- low-density a-InGaZnO4 (ρ = 4.75 g/cm³), 16 O atoms (those within 4 Å of the defect) at an O vacancy holding two H (charge 0; as two H on metals; the missing O was bonded to 2 In, 1 Ga and 1 Zn; nearest metals In at 2.0 Å, Ga at 2.3 Å, In at 2.5 Å, Zn at 2.5 Å and Zn at 3.4 Å): r²SCAN (remark: not checked against measurements; a learned potential made the glass) mean initial-state O 1s binding-energy shift (relative to the same atoms without the defect) 0.00 eV